DFT results

Crystal  Symmetry  Case  Functional  Remark  Refractive index  Birefringence  expt.
CsCl-type TlBr  Pm-3m  -  r²SCAN0  of the electrons alone, at long wavelengths  2.24  0.000  refractive index = 2.371
cubic SrF2  Fm-3m  -  r2SCAN  of the electrons alone, at long wavelengths  1.47  0.000  refractive index = 1.44
lanthanum titanium oxide La2Ti2O7  P21, no. 4  -  HSEsol  of the electrons alone, at long wavelengths  2.19  0.0878  -
beta-Mg2Si  -  after r2SCAN+rVV10 structural relaxation  r2SCAN  of the electrons alone, at long wavelengths  3.57  0.000  refractive index = 4 (at 550 nm, approximate value)